Calculations on a Ti atom (bonded to 4 N) of intact adsorbed Ti(NMe2)4 on clean W(110) (adsorbate coverage of 0.88 per nm²) with PBEsol ΔSCF on r²SCAN+rVV10 geometries (remark: not checked against measurements; at best metastable, as a reacted form is lower; less sure for a transition metal in a compound) yield a core-level Ti 2p3/2 binding-energy shift (relative to Ti bonded to 4 N in gaseous Ti(NMe2)4, after adding the adsorbate-free surface's work function) of -0.70 eV.